First-principles data

When the (11̄1) face of Ge₃(PO₄)F₃ in P1, No. 1 (top layer F (out of OF), then O, from the bulk band edges) is calculated with HSE06, the IP is 7.89 eV.